First-principles data

Si(100)-(2×1) with two H per dimer, one on each dimer atom, reaction Hacac → acac* + H* (by O-H scission, opening one of the surface's Si-Si bonds; Hacac = acetylacetone (enol)), 1.18 nm² cell, gas at 10 Pa / transition-state theory on r2SCAN+rVV10 (remark: this method missed its lab check on sticking probabilities; the saddle may be that of another motion; with estimated vibrations) / log10 of the prefactor of the reaction from the adsorbed state in s⁻¹ at 250 °C 12.2 / log10[k(250 °C)/s⁻¹] for the adsorbed precursor state reacting -0.5
bare Ru(0001) slab, reaction Ru(cymene)(chd) → C16H21Ru* + H* (by C-H scission; Ru(cymene)(chd) = (1,3-cyclohexadiene)(p-cymene)ruthenium) at a full inhibitor layer of acetic acid (bound by AcOH → C2H3O2* + ½ H2; 7.6 per nm²), 1.57 nm² cell, gas at 10 Pa / transition-state theory on r2SCAN+rVV10 (remark: not checked against measurements; from a constrained structure, not a true saddle; the inhibitors move aside, over an unknown barrier; with estimated vibrations) / log10 of the prefactor of the reaction from the adsorbed state in s⁻¹ at 250 °C 12.3 / log10[k(250 °C)/s⁻¹] for the adsorbed precursor state reacting -28.3
methylated amorphous SiO2 (a model of SiOCH), with 2.8 Si-CH3 and 1.4 OH per nm², reaction AlH3(NMe3) → AlH3* + NMe3 (AlH3(NMe3) = trihydrido(trimethylamine)aluminium), 1.45 nm² cell, gas at 10 Pa / transition-state theory on r2SCAN+rVV10 (remark: this method missed its lab check on sticking probabilities; one patch of a glass that a learned potential made; the saddle may be that of another motion; the slab may have a lower form; with estimated vibrations) / log10 of the prefactor of the reaction from the adsorbed state in s⁻¹ at 250 °C 11.7 / log10[k(250 °C)/s⁻¹] for the adsorbed precursor state reacting 3.8
bare Co(0001) slab, reaction [C4H7O]* + Ru(EtCp)2 → EtCp* + [C4H7O]Ru(EtCp)* (Ru(EtCp)2 = bis(ethylcyclopentadienyl)ruthenium) at a full inhibitor layer of butanal (bound by butanal → C4H7O* + ½ H2; 6.1 per nm²), 1.47 nm² cell, gas at 10 Pa / transition-state theory on r2SCAN+rVV10 (remark: not checked against measurements; a structure isn't fully relaxed; a surface atom is drawn up, over an unknown barrier; from a constrained structure, not a true saddle; with estimated vibrations) / log10 of the prefactor of the reaction from the adsorbed state in s⁻¹ at 250 °C 13.1 / log10[k(250 °C)/s⁻¹] for the adsorbed precursor state reacting -68.7